According to isotropic Eliashberg theory in r²SCAN, B2OsTb (Pnma, orthorhombic) has a superconducting Tc within the isotropic approximation to Eliashberg theory of 3.6 K.
At the isotropic Eliashberg theory in r²SCAN level, NiIrSi (F-43m) shows a superconducting Tc within the isotropic approximation to Eliashberg theory of 0.0 K.
According to isotropic Eliashberg theory in r²SCAN, C4Ti3V (R-3m, rhombohedral) (spin-orbit: if heavy) has a superconducting Tc within the isotropic approximation to Eliashberg theory of 2.4 K.
At the Eliashberg theory (on r²SCAN's linear response, with PBEsol's spin-orbit correction) level, OsTa8 (R-3, rhombohedral) (spin-orbit: if heavy) shows a superconducting Tc within the isotropic approximation to Eliashberg theory of 2.3 K, an anisotropic Eliashberg Tc with the r2SCAN functional (incl. SOC correction, if any) of 2.4 K, an electron-phonon mass enhancement parameter λ of 0.60, a logarithmic moment ω_log of the Eliashberg spectral function at the r2SCAN level, after any spin-orbit correction of 14.0 meV, a Sommerfeld constant from r2SCAN with any spin-orbit coupling correction included of 32.76 mJ/(mol K²) and a r2SCAN London penetration depth λL in the clean limit, including any SOC correction of 48 nm.
At the isotropic Eliashberg theory in r²SCAN level, RuSi2Sr (P2_1/m, monoclinic) shows a superconducting Tc within the isotropic approximation to Eliashberg theory of 0.0 K.
According to isotropic Eliashberg theory in r²SCAN, AlRhSc2 (P4/mmm, tetragonal) has a superconducting Tc within the isotropic approximation to Eliashberg theory of 1.6 K.
At the isotropic Eliashberg theory in r²SCAN level, B6Rh9Y2 (P6/mmm, hexagonal) shows a superconducting Tc within the isotropic approximation to Eliashberg theory of 0.0 K.
According to isotropic Eliashberg theory in r²SCAN, AlGa3Sr3 (Imm2, orthorhombic) (spin-orbit: if heavy) has a superconducting Tc within the isotropic approximation to Eliashberg theory of 1.0 K.
According to isotropic Eliashberg theory in r²SCAN, Al2Nb3 (P4/mbm, tetragonal) has a superconducting Tc within the isotropic approximation to Eliashberg theory of 0.0 K.
According to isotropic Eliashberg theory in r²SCAN, FeB-type titanium monosilicide (Pnma, orthorhombic) has a superconducting Tc within the isotropic approximation to Eliashberg theory of 0.0 K.
At the Eliashberg theory (on r²SCAN's linear response, with PBEsol's spin-orbit correction) level, SbSc5Te4 (R-3m, rhombohedral) (spin-orbit: if heavy) shows a superconducting Tc within the isotropic approximation to Eliashberg theory of 0.0 K, an anisotropic Eliashberg Tc with the r2SCAN functional (incl. SOC correction, if any) of 0.0 K, an electron-phonon mass enhancement parameter λ of 0.29, a logarithmic moment ω_log of the Eliashberg spectral function at the r2SCAN level, after any spin-orbit correction of 15.6 meV, a Sommerfeld constant from r2SCAN with any spin-orbit coupling correction included of 18.14 mJ/(mol K²) and an electron–phonon coupling constant times mean square phonon energy (r2SCAN, including any spin–orbit correction) of 100 meV².
At the isotropic Eliashberg theory in r²SCAN level, Ba3GaZn (Cmcm, orthorhombic) shows a superconducting Tc within the isotropic approximation to Eliashberg theory of 0.0 K.